Simulation summary

r²SCAN+rVV10 gives monoclinic SnTe5(1 1 -1) (P2/m) a workfunction of 4.89 eV.

r²SCAN+rVV10 gives rhombohedral Sr2N(0001) (R-3m) a workfunction of 3.39 eV.

r²SCAN+U+rVV10 predicts that tetragonal NaCu2O4(1 1 0) (I4_1/a) has a workfunction of 5.84 eV.

r2SCAN gives orthorhombic YThSi2(0 1 0) (Cmcm) a workfunction of 2.92 eV.